First-principles data

* Sn2Au9Ba3 in Immm: r2SCAN reflectivity (450 nm) 54 %, reflectivity (550 nm) 63 %, reflectivity (633 nm) 62 %, reflectivity (650 nm) 62 %